Computed values

1. K4Na2Al2AsP3 (Cm): PBEsol (remark: doubtful: it includes the strain energy of another functional's geometry) formation energy -0.55 eV per atom